Calculated properties

We ran DFT-HSE06 on MoSiB4 (space group P6/mmm) (remark: doubtful: it includes the strain energy of another functional's geometry) and found that its E_f is 0.19 eV per atom.